Computed values

| compound | symmetry | system | theory | work function [eV] |
|---|---|---|---|---|
| ScTi3 | Cmcm | (0 0 1) surface plane, 9.3 Å thin film | r2SCAN | 4.07 |
| Zr4CoGa | P4/mcc | (1 0 1) surface plane, 8.3 Å thin film | HSE12s | 3.58 |
| HfFeGe | P4/nmm | (0 0 1) surface plane, 18.7 Å thin film | PBEsol | 3.54 |
| SnSi3CGe3 | Amm2 | (010) surface, 20.6 Å film | PBEsol | 4.59 |
| CrPdAs | P-62m | (10-10) surface plane, 16.8 Å thin film | PBEsol | 4.59 |
| BaCu2Al | P63/mmc | (10-10) surface plane, 7.4 Å thin film | HSEsol | 3.03 |
| TaMo2N3 | P-31m | (10-10) surface plane, 12.9 Å thin film | HSEsol | 3.80 |
| Co4PtNi | Pmm2 | (110) surface, 6.2 Å film | HSE06 | 4.63 |
| BaGa | P63/mmc | (11-20) surface, 11.2 Å film | r2SCAN | 2.65 |
| Ti2TaFe | P4/mmm | (1 1 0) surface plane, 8.4 Å thin film | BEEF-vdW | 4.41 |
| CaAuSb | - | (10-10)-oriented film, ~8 Å thick, outermost Au replaced by In | PBEsol | 4.53 |
| Mg4Sn3 | Immm | (1 0 0) surface plane, 6.5 Å thin film | r2SCAN | 3.86 |